At the ωB97M-V/SMD//B3LYP-D4 level, the aqueous cleavage of the In-O bond of In(OH)2(H2O)-OZn(OH)(H2O)2 (a cluster model of an oxide of In, Ga, Zn or Sn, such as IGZO or ITO) by H2O2 (keeping its O-O bond) (3 added explicit waters, c(etchant) = 1 mol/L, via initial addition of the new group to the metal) (remark: this method missed its lab check; in ωB97M-V/SMD it lies below a neighboring minimum, so is no barrier from that side; includes the metal's uptake of water; the metal may hold too few waters; forms with a further bridge, which can be much lower, were left out) shows a TS2 free energy referenced to the free reactants (H-transfer step, T = 25 °C) of -10.5 kJ mol⁻¹.
At the ωB97M-V/SMD//B3LYP-D4 level, aqueous silicon–silicon bond oxidation in the Si(OH)3–SiH(SiH3)2 cluster model of Si with peracetic acid as the oxidizer (3 extra explicit H2O, [etchant] = 1 M, multistep oxidation pathway) (remark: this method missed its lab check; in ωB97M-V/SMD it lies below a neighboring minimum, so is no barrier from that side) shows a TS2 free energy referenced to the free reactants (H-transfer step, T = 25 °C) of 52.1 kJ mol⁻¹.
According to LC-ωPBE-D3(BJ)/SMD//B3LYP-D4, Si-O bond breaking by F⁻(aq) in SiO2 modeled as a Si(OSiH3)F2-OSiH3 cluster (A-type (associative) path, +1 explicit H2O, 1 M etchant) (remark: this method missed its lab check; in ωB97M-V/SMD it lies below a neighboring minimum, so is no barrier from that side; with so few waters the separated reactants lie too high, so the etchant seems too reactive) has a Gibbs free energy of TS2 (Si–O bond formation) relative to the separated reactants at 25 °C of -14.4 kJ mol⁻¹.
According to PBE0-D3(BJ)/SMD//B3LYP-D4, the aqueous cleavage of the Si-N bond of Si(NH2)3-NH2 (a cluster model of silicon nitride) by OH⁻ (2 further explicit waters, etchant at 1 mol/L, associative path) (remark: this method missed its lab check; in ωB97M-V/SMD it lies below a neighboring minimum, so is no barrier from that side) has a TS2 free energy referenced to the free reactants (H-transfer step, T = 25 °C) of 37.9 kJ mol⁻¹.